| Formula | System | Theory | Remark | Result |
|---|---|---|---|---|
| amorphous InGaZnO4 of low density (5.24 g/cm³) | Ga atom (neighbours O at 1.80, 1.85, 1.86 and 1.87 Å; nearest metal Zn at 2.98 Å; 2.5 Å from the defect) at interstitial H (charge +1; as a hydroxyl; nearest metals Ga at 2.4 Å, Ga at 2.5 Å, Zn at 2.9 Å, Zn at 3.1 Å and Ga at 3.2 Å) | HSE06 on r²SCAN geometries | such values missed their lab check; a learned potential made the glass; the sign means little, as η is near 1 | ⁷¹Ga NMR quadrupolar coupling parameter C_Q -12.4 MHz; EFG asymmetry parameter η 0.96 |
| (0001) face of low quartz (α-SiO$_{2}$), terminated by geminal silanols at 9.7 per nm² | Cl atom (bonded to Al; one of 3 alike) of intact adsorbed AlCl3, coverage 0.70 per nm² | r²SCAN+rVV10 | - | bond length d(Cl-Al) 2.12 Å; z − z(top heavy atom of the adsorbate-free surface) 1.9 Å |